Compound  System  Theory  Remark  Result
As vacancy near the heterointerface of In0.5Ga0.5P grown pseudomorphically on GaAs(001)  d = 2.1 Å from interface 1 into GaAs, NN: 4 Ga  HSE  one site in one model; this method missed its lab check  isotropic Ga-69 hyperfine coupling of the atom with the most spin (charge state 0) 2123.3 MHz
F on N's site with added H near the interface of Al2O3 on GaN(0001)  distance from interface 1 4.7 Å, within GaN, (0001) Ga-face in contact with Al2O3  HSE  one site in one model; its depth differs with its charge; this method missed its lab check  isotropic Ga-69 hyperfine coupling of the atom with the most spin (charge state +2) 1559.6 MHz
an N vacancy near the interface of pseudomorphic Al0.5Ga0.5N on GaN(0001)  4.2 Å into the GaN from interface 1, the Ga face, (0001), of GaN against Al0.5Ga0.5N, at a site bonded to 4 Ga  HSE  one site in one model; this method missed its lab check  isotropic Ga-69 hyperfine coupling of the atom with the most spin (charge state +2) 78.0 MHz
an N vacancy near the interface of Al2SiO5 on GaN(0001)  3.5 Å into the GaN from interface 2, the N face, (000-1), of GaN against Al2SiO5, at a site bonded to 4 Ga  HSE  one site in one model; this method missed its lab check  isotropic Ga-69 hyperfine coupling of the atom with the most spin (charge state +2) 338.3 MHz
H_i near the Si3N4/GaN interface, both polar faces of GaN  GaN side of interface 2, 2.5 Å in, N face (000-1) against Si3N4, bonds to 1 N when q = +1, to 2 Ga when q = -1  HSE  one site in one model; the H stays a proton, with its electrons on the stack's own atoms; this method missed its lab check  isotropic Ga-69 hyperfine coupling of the atom with the most spin (charge state 0) 2450.6 MHz
complex of one oxygen vacancy and 2 hydrogen atoms near the interface of SiO2 on the polar surfaces of GaN  1.4 Å into amorphous SiO2 from interface 2 (N face, (000-1), of GaN)  HSE  one site in one model; the passivant doesn't stay bonded at the defect; the defect moves or rebonds away from this site; this method missed its lab check  isotropic Ga-69 hyperfine coupling of the atom with the most spin (charge state +3) 5835.9 MHz
V_As near the Al2O3/In0.5Ga0.5As(110) interface  interface 1 (Al2O3 on the upper (110) face of In0.5Ga0.5As), 3.1 Å into In0.5Ga0.5As, bonded to 2 Ga + 2 In  HSE  one site in one model; this method missed its lab check  isotropic Ga-69 hyperfine coupling of the atom with the most spin (charge state -2) 1490.4 MHz